| formula | symmetry | method | E_form [eV atom⁻¹] | measured |
|---|---|---|---|---|
| Ba3In2O6 | I4/mmm, no. 139 | r²SCAN | -2.41 | - |
| K6Na2MnMo6O24·12H2O | R-3m, no. 166 | r²SCAN+U+rVV10 | -1.62 | - |
| ZnGeO3 ilmenite | - | r²SCAN | -1.76 | - |
| Zn3Al2Se6 | R3 | r²SCAN | -0.92 | - |
| Föppl-structure Li2O2 | - | HSE06 | -1.43 | formation enthalpy -640 kJ/mol |
| Ba4Sc3O10 | I4/mmm, no. 139 | r²SCAN | -3.03 | - |
| Ti3C2N | Immm | r²SCAN | -1.34 | - |
| CuZnMo2O8 | P1, no. 1 | r²SCAN+U | -1.71 | - |
| Na3LiS4 | P-6m2, no. 187 | r²SCAN+rVV10 | -1.01 | - |
| spinel ZnFe2O4 | Fd-3m, no. 227 | r²SCAN+U | -1.71 | formation enthalpy -1171.6 kJ/mol (298 K) |
| Zn3MnS4 | P3m1, no. 156 | HSE06 | -1.02 | - |
| TiP-type HfAs | P6_3/mmc, no. 194 | r²SCAN+rVV10 | -1.19 | - |